W (110), bare, reaction [C4H9S]* + Hf(OtBu)4 → OtBu* + [C4H9S]Hf(OtBu)3 (Hf(OtBu)4 = tetrakis(tert-butoxo)hafnium) at a full inhibitor layer of butanethiol (bound by BuSH → C4H9S* + ½ H2; 6.1 per nm²), 1.48 nm² supercell, gas pressure 10 Pa | transition-state theory on r2SCAN+rVV10 (remark: not checked against measurements; a surface atom is drawn up, over an unknown barrier; an inhibitor lifts off the surface, over an unknown barrier; from a constrained structure, not a true saddle; with estimated vibrations) | lg(A/s⁻¹) for the forward reaction of the adsorbed reactant, T = 250 °C: 9.7 | log10(k/s⁻¹) from the adsorbed state at 250 °C: -74.4
O-covered TiN(111) (1 ML O in the sites the next N layer would occupy), 1/3 of the O carrying H, reaction Ru(acac)2(CO)2 → Ru(acac)2(CO)* + CO (Ru(acac)2(CO)2 = bis(acetylacetonato)dicarbonylruthenium), 1.62 nm² supercell, gas pressure 10 Pa | transition-state theory on r2SCAN+rVV10 (remark: this method missed its lab check on sticking probabilities; the saddle may be that of another motion; with estimated vibrations) | lg(A/s⁻¹) for the forward reaction of the adsorbed reactant, T = 250 °C: 11.1 | log10(k/s⁻¹) from the adsorbed state at 250 °C: -7.8